Simulation summary

bare amorphous InGaZnO4, surface O atom (bonded to 3 Zn, and to Si of the adsorbate; 1.6 Å below the adsorbate-free surface's top heavy atom) beside intact adsorbed SiCl4, coverage 0.86 per nm² / r2SCAN+rVV10 (remark: one small patch, and a learned potential made the glass; at best metastable, as a reacted form is lower) / O-Zn bond length (min) 1.98 Å / distance from O to its farthest bonded Zn neighbor 2.07 Å / length of the O-Si bond to the adsorbed species 1.74 Å